Computed values

Task: estimate the PBE result for Ga2 In2 Se1 Te3 (#42) (under 6 GPa).
Answer: lattice parameter a 6.580 Å, b-axis lattice constant 11.04 Å, c-axis lattice parameter 11.08 Å, theoretical density 6.852 g/cm^3, average distance from each atom to its closest neighbor 2.742 Å and shortest Ga–X distance (X in the first shell) 2.461 Å